PdPS (Pbcn): calculated and measured properties

Density. Calculations give 5.15 g/cm³ with optB86b-vdW, 5.44 g/cm³ with HSE06+D3, 5.18 g/cm³ with r²SCAN+rVV10 and 5.01 g/cm³ with r²SCAN. Measurements give 5.13 g/cm³ (single crystal, directly measured) and 5.23 g/cm³ (single crystal, from lattice constants, X-ray diffraction).

Band gap. Calculations give 1.28 eV with SCAN+rVV10, 1.81 eV with HSE, 1.00 eV with DFT-LDA, 1.04 eV with r²SCAN+D3(BJ), 2.53 eV with HISS, 1.03 eV with r²SCAN+rVV10, 1.88 eV with DD-RSH-CAM with spin-orbit coupling, 1.80 eV with HSE06, with r²SCAN's spin-orbit correction, 1.18 eV with r²SCAN, 1.22 eV with TASK, 0.83 eV with optB86b-vdW, 1.53 eV with DD-r²SCANH with spin-orbit coupling, 1.75 eV with HSE06+D3 and 0.75 eV with rVV10. Experiment gives 1.4 eV (single crystal, 300 to 450 K, thermal gap, twice the activation energy, resistivity vs temperature) and 1.38 eV (optical gap, single crystal, 298 K, optical transmission).